Computed values

With r2SCAN, we obtain for Y2Hf2RuIr3 (I4mm, No. 107) a volume of 18.6 Å³/atom.

With r2SCAN, we obtain for La3O4Br (P4/mmm, No. 123) a volume of 20.1 Å³/atom.

With vdW-DF-C09, we obtain for Mo2RhAl (Pmmm, No. 47) a density of states within about 0.2 eV of the Fermi level of 0.592 states/eV per atom and a mean Fermi velocity of 4.136 10⁵ m/s.

With HSE12s, we obtain for MgAg2Cu (I4/mmm) (+1.2% biaxial strain in the (110) plane) a density of states within about 0.2 eV of the Fermi level of 0.253 states/eV per atom, a mean Fermi velocity of 14.65 10⁵ m/s, an energy relative to the unstrained cell of 2.203 meV/atom and a mean in-plane stress, positive in tension of 1.651 GPa.